Computed values

Zn3Rh4Y [P4/mmm, no. 123]; r²SCAN; heat of formation: -0.55 eV atom⁻¹
C22H28MnN6O10S2 [P-1]; r²SCAN+rVV10; zz component of the Mn electric-field-gradient tensor in its principal axis system: -2.63 ×10²¹ V/m²; η_Q(Mn): 0.77; absolute value of the nuclear quadrupole coupling constant of manganese: 21.0 MHz; highest ν_NQR(Mn): 5.76 MHz; zz component of the S electric-field-gradient tensor in its principal axis system: -21.8 ×10²¹ V/m²; η_Q(S): 0.86